{"compound": "Ba4Bi3SbO12", "space_group": "C2/m", "method": "r2SCAN meta-GGA", "pressure derivative of the band gap [meV/GPa]": 11.3, "calculated hydrostatic deformation potential of the gap (dE_g/dlnV) [eV]": -1.40, "K [GPa]": 124}
{"compound": "monoclinic Ag2PdCr2O6", "space_group": "C2/m, No. 12", "method": "r2SCAN+U", "pressure derivative of the band gap [meV/GPa]": -3.9, "calculated hydrostatic deformation potential of the gap (dE_g/dlnV) [eV]": 0.47, "calculated dE_g^dir/d ln V [eV]": -1.28, "logarithmic volume derivative of the magnetic moment": 0.18, "K [GPa]": 121}
{"compound": "orthorhombic FeAsP", "space_group": "Pmn2_1, No. 31", "method": "r2SCAN meta-GGA", "pressure derivative of the band gap [meV/GPa]": 5.2, "calculated hydrostatic deformation potential of the gap (dE_g/dlnV) [eV]": -0.86, "calculated dE_g^dir/d ln V [eV]": -1.38, "K [GPa]": 165}
{"compound": "MgCdSeS", "space_group": "P3m1", "method": "r2SCAN+rVV10", "pressure derivative of the band gap [meV/GPa]": 58.0, "calculated hydrostatic deformation potential of the gap (dE_g/dlnV) [eV]": -3.30, "calculated dE_g^dir/d ln V [eV]": -3.30, "K [GPa]": 56.8}
{"compound": "rhombohedral Ga3AlO6", "space_group": "R-3, No. 148", "method": "r2SCAN meta-GGA", "pressure derivative of the band gap [meV/GPa]": 47.0, "calculated hydrostatic deformation potential of the gap (dE_g/dlnV) [eV]": -11.3, "calculated dE_g^dir/d ln V [eV]": -11.6, "K [GPa]": 240}
{"compound": "monoclinic Yb2SiS4", "space_group": "P2_1/m, No. 11", "method": "r2SCAN meta-GGA", "pressure derivative of the band gap [meV/GPa]": -56.1, "calculated hydrostatic deformation potential of the gap (dE_g/dlnV) [eV]": 2.49, "calculated dE_g^dir/d ln V [eV]": 2.26, "K [GPa]": 44.4}
{"compound": "K2Fe(SO4)2·2H2O", "space_group": "P-1", "method": "r2SCAN+U", "pressure derivative of the band gap [meV/GPa]": -15.5, "calculated hydrostatic deformation potential of the gap (dE_g/dlnV) [eV]": 0.57, "calculated dE_g^dir/d ln V [eV]": 0.53, "logarithmic volume derivative of the magnetic moment": 0.00, "K [GPa]": 36.7}
{"compound": "orthorhombic BiO(NO3)", "space_group": "Pcca, No. 54", "method": "r2SCAN+rVV10", "pressure derivative of the band gap [meV/GPa]": 5.8, "calculated hydrostatic deformation potential of the gap (dE_g/dlnV) [eV]": -0.36, "calculated dE_g^dir/d ln V [eV]": -0.53, "K [GPa]": 61.4}
{"compound": "monoclinic BaSc2Si3O10", "space_group": "P2_1/m, No. 11", "method": "r2SCAN meta-GGA", "pressure derivative of the band gap [meV/GPa]": 34.3, "calculated hydrostatic deformation potential of the gap (dE_g/dlnV) [eV]": -3.95, "calculated dE_g^dir/d ln V [eV]": -4.66, "K [GPa]": 115}
{"compound": "tetragonal K2PdCl4", "space_group": "P4/mmm, No. 123", "method": "r2SCAN+rVV10", "pressure derivative of the band gap [meV/GPa]": -77.0, "calculated hydrostatic deformation potential of the gap (dE_g/dlnV) [eV]": 1.32, "calculated dE_g^dir/d ln V [eV]": 0.92, "K [GPa]": 17.1}
{"compound": "orthorhombic BaBi2Te4", "space_group": "Cmcm, No. 63", "method": "r2SCAN+rVV10", "pressure derivative of the band gap [meV/GPa]": 9.9, "calculated hydrostatic deformation potential of the gap (dE_g/dlnV) [eV]": -0.40, "calculated dE_g^dir/d ln V [eV]": 0.30, "K [GPa]": 40.5}
{"compound": "Pt(SeO3)2", "space_group": "Pa-3", "method": "r2SCAN meta-GGA", "pressure derivative of the band gap [meV/GPa]": 38.9, "calculated hydrostatic deformation potential of the gap (dE_g/dlnV) [eV]": -2.55, "calculated dE_g^dir/d ln V [eV]": -2.55, "K [GPa]": 65.6}